With r2SCAN+rVV10, we obtain for Cr(CO)6 adsorbed on hydroxylated α-quartz SiO2(0001) with 9.7 geminal OH groups per nm² (coverage 0.70 per nm², intact) a shortest nonbonded O···Si distance between adsorbate O and surface Si of 3.40 Å.
Calculations on iPrOH adsorbed on Si(100)-(2×1), with one H on each dimer atom (coverage 0.85 per nm², intact) with r2SCAN+rVV10 yield a shortest nonbonded O···Si distance between adsorbate O and surface Si of 3.32 Å.